DFT results

formula & symmetry & functional & result \\
\hline
LiCdTeI & R3m & r2SCAN+rVV10 & avg. Bader charge (Li) 0.89 e; avg. Bader charge (Cd) 0.64 e; avg. Bader charge (Te) -0.76 e; avg. Bader charge (I) -0.77 e \\
Ca$_{2}$MgNpN$_{4}$ & I4/mmm & DFT (r2SCAN) & effective mass of conduction electrons within the a–b plane 2.0 m_0 \\
BaAu$_{2}$Si & Pm & DFT (r2SCAN) & reflectance (λ = 450 nm) 43 %; reflectance (λ = 550 nm) 46 %; reflectance (λ = 633 nm) 46 %; reflectance (λ = 650 nm) 46 % \\
LaScZn$_{2}$Ga$_{2}$ & P$\bar{3}$m1 & DFT (r2SCAN) & σ$_{abs}$/V for a small spherical nanoparticle in water at λ = 400–700 nm 15 μm²/μm³; σ$_{abs}$/V for a small spherical nanoparticle in water at λ = 700–1350 nm 6.7 μm²/μm³ \\